Simulation summary

| formula | space group | system | method | remark | defect formation enthalpy ΔHf [eV] |
|---|---|---|---|---|---|
| InGa2Al3P6 | P-4m2 | neutral antisite phosphorus on the aluminum sublattice (site 2 of 2), 24 atoms per supercell, pure elements as reference | PET-OMat-S (machine-learned potential) | - | 2.91 |
| K2MgC2O6 | R-3m | neutral vacant oxygen site, 44 atoms per supercell, pure elements as reference | r²SCAN+D4 | - | 5.17 |
| SnSi3C2Ge2 | P3m1 | neutral vacant carbon site (next to 3 Si and 1 Sn), 32 atoms per supercell, pure elements as reference | WC | doubtful: it includes the strain energy of another functional's geometry | -0.16 |
| Mg2Pt3Pd8 | P-1 | neutral Mg vacancy, 26-atom cell, from the pure elements | PBEsol | - | 3.45 |
| In6AlSb7 | I-4m2 | neutral vacant indium site (site 2 of 3), 28 atoms per supercell, pure elements as reference | r²SCAN+D3(BJ) | doubtful: it includes the strain energy of another functional's geometry | 3.08 |
| anticotunnite Cs2S | - | neutral vacant cesium site (4-fold site), Cs-rich case, periodic cell with 48 atoms | optB88-vdW | doubtful: it includes the strain energy of another functional's geometry | 2.47 |
| TiRu3Al2 | P4/mmm | neutral Ru-on-Al antisite, 24-atom cell, from the pure elements | r²SCAN+D3(BJ)+SOC | doubtful | 2.29 |
| AgAl2Te4 | P-42m | neutral vacant silver site, 28 atoms per supercell, pure elements as reference | optB88-vdW | doubtful: it includes the strain energy of another functional's geometry | -0.08 |
| FeCo2Pt | P4mm | neutral carbon in an interstitial position, 32 atoms per supercell, pure elements as reference | PBEsol | - | 0.56 |
| ScNiAlO4 | Imma | neutral antisite scandium on the nickel sublattice, 28 atoms per supercell, pure elements as reference | HSE06 | not the ground state; doubtful: it includes the strain energy of another functional's geometry | -2.69 |
| Sr2NiCu3Si2 | P3m1 | neutral B interstitial, 32-atom cell, from the pure elements | PET-MAD-S 1.6 (machine-learned potential) | - | 1.40 |
| MgHfRh4Zn2 | P4/mmm | neutral vacant magnesium site, 32 atoms per supercell, pure elements as reference | r2SCAN | doubtful: it includes the strain energy of another functional's geometry | 3.12 |